When CsNaSeF₆ in P312 (+1% biaxial strain in the (0001) plane) is calculated with LDA, the E_strain is 0.467 meV per atom and the direction-averaged in-plane stress σip (positive for tension) is 0.396 GPa.
We ran revTPSS on Ag₃AuTeSe in R3 (+1.6% biaxial strain in the (0001) plane, other dimensions held) and found that its E_strain is 3.625 meV per atom and its direction-averaged in-plane stress σip (positive for tension) is 1.571 GPa.
When Sr₂ZnO₂Br₂ in C2/m (+1% biaxial strain in the (100) plane) is calculated with MACE-MPA-0 (machine-learned potential), the E_strain is 0.882 meV per atom and the direction-averaged in-plane stress σip (positive for tension) is 0.617 GPa.
We ran PET-MAD-S 1.6+D3(BJ) (machine-learned potential) on In2GaP2As in I-4m2 (-1.5% biaxial strain in the (001) plane) and found that its E_strain is 3.297 meV per atom and its direction-averaged in-plane stress σip (positive for tension) is -1.480 GPa.